First-principles data

δ-HAlO₂ (Pmn2₁); r²SCAN+D3(BJ) (remark: doubtful: it includes the strain energy of another functional's geometry); energy relative to the Pnma structure: 23.44 meV/atom
hexagonal HgO (P3₁21); SevenNet-l3i5 (machine-learned potential) (remark: doubtful: it includes the strain energy of another functional's geometry); energy relative to the Pnma structure: 4.50 meV/atom